Simulation summary

formula  space group  functional  remark  enthalpy of formation [eV/atom]
rhombohedral Bi1 Ga1 O3  No. 148  SevenNet-0+D3(BJ) (machine-learned potential)  doubtful: it relaxed to a cell whose proportions differ from the given one's by over 8%  -1.56